According to HSE06 on r2SCAN+rVV10 geometries, polar Pca2₁ Hf0.25Zr0.75O2 containing Ca on 6.25% of cation sites together with compensating O-site vacancies on 3.12% of O sites (σ = 0, one Zr23Hf7Ca2O62 SQS supercell, coherent polarization reversal with polar/spacer layer exchange) has a theoretical band gap (at the transition state) of 5.18 eV. According to HSE06 hybrid DFT, tetragonal (P42/nmc) ZrO2 with Sc on 3.12% of the cation sites and H on 1.56% of the anion sites (stress-free, one quasi-random Zr31ScO63H cell) (remark: not checked against measurements) has a theoretical band gap (counting any defect levels) of 5.40 eV. According to DFT-LDA, m-phase HfO2 (P21/c) containing silicon at 6.25% and tin at 6.25% of all cations (relaxed lattice parameters and positions (zero stress), one Hf28Si2Sn2O64 SQS, no configurational averaging) (remark: not checked against measurements) has a theoretical band gap (counting any defect levels) of 3.66 eV. According to HSE06 on r2SCAN+rVV10 geometries, wurtzite GaN with Li on 8.33% of the cation sites and Si on 16.7% of the cation sites (stress-free, one quasi-random Ga36Si8Li4N48 cell, uniform polarization reversal through the layered hexagonal structure) has a theoretical band gap (at the transition state) of 2.26 eV. According to DFT (PBEsol), Gd-doped Pbcn HfO2 (6.25 cat.% Gd) with compensating O vacancies on 1.56% of O sites (lattice-matched to the polar phase's (001) plane under -3% biaxial strain, own minimum-energy orientation, cation disorder from a single Hf30Gd2O63 SQS) (remark: not checked against measurements; 4f levels left out) has a theoretical band gap (counting any defect levels) of 3.39 eV. At the r2SCAN+rVV10 level, rs-CaO (16-f.u. supercell, 1 Ca replaced with Be) (fully relaxed, space group R3m) (remark: not checked against measurements) shows a theoretical band gap of 4.29 eV. According to HSE06 on r2SCAN+rVV10 geometries, GaN (wurtzite), Ca content 12.5% and Ge content 12.5% of cation sites (relaxed lattice parameters and positions (zero stress), one Ga36Ca6Ge6N48 SQS, no configurational averaging) (remark: this method missed its lab check) has a theoretical band gap (counting any defect levels) of 2.21 eV. According to HSE06 on r2SCAN+rVV10 geometries, polar orthorhombic (Pca21) HfO2 with Al on 6.25% of the cation sites and Ta on 6.25% of the cation sites ((001) film at 0% biaxial strain, one quasi-random Hf28Al2Ta2O64 cell, lowest unconstrained path found for polarization reversal in 32 formula units) has a theoretical band gap (at the transition state) of 5.55 eV. At the HSE06 hybrid DFT level, tetragonal (P42/nmc) ZrO2 with Sr on 3.12% of the cation sites, compensating vacancies on 1.56% of the O sites and uncompensated vacancies on 1.56% of the O sites (stress-free, one quasi-random Zr31SrO62 cell) (remark: not checked against measurements) shows a theoretical band gap (counting any defect levels) of 2.33 eV. According to HSE06 on r2SCAN+rVV10 geometries, polar Pca2₁ ZrO2 containing La on 6.25% of cation sites together with compensating O-site vacancies on 1.56% of O sites ((001) film with εxx = εyy = +1% in the film plane, one Zr30La2O63 SQS supercell, all polar units switched together via the tetragonal phase) (remark: the tetragonal structure is distorted) has a theoretical band gap (at the transition state) of 4.96 eV. According to HSE06 on r2SCAN+rVV10 geometries, non-polar orthorhombic (Pbcn) HfO2 with S on 3.12% of the anion sites (Hf32O62S2 supercell, zero stress) (remark: not checked against measurements) has a theoretical band gap (counting any defect levels) of 4.78 eV. According to r2SCAN+rVV10, wurtzite ZnO with 8.33% Cd on the cation sublattice ((0001) growth plane, 0% biaxial strain, disorder represented by a single quasi-random Zn44Cd4O48 supercell) (remark: the same calculation in HSE06 missed its lab check) has a theoretical band gap (counting any defect levels) of 1.04 eV.